Simulation summary

Task: estimate the GGA-PBEsol result for trigonal Al3AsInSb3 (P3m1).
Answer: energy of formation -0.1 eV/atom

Task: estimate the DFT-LDA result for PtSnSe3 (C2/m) (remark: doubtful: it includes the strain energy of another functional's geometry).
Answer: energy of formation -0.3 eV/atom

Task: estimate the HSE result for orthorhombic CdNi3 (Pmm2) (remark: doubtful: it includes the strain energy of another functional's geometry).
Answer: energy of formation 0.1 eV/atom

Q: What does MACE-MPA-0 (machine-learned potential) give for triclinic CdSZnZr4 (P-1)?
A: The energy of formation is -0.5 eV/atom.